## SbEt3 adsorbed on hydroxylated α-Al2O3(0001), with 15.3 bridging OH per nm², molecularly adsorbed at 0.73 per nm²
r²SCAN+rVV10 results
d_min(Sb_ads···H_surf), nonbonded: 2.77 angstrom
largest change in Sb-C bond length on adsorption: -0.011 angstrom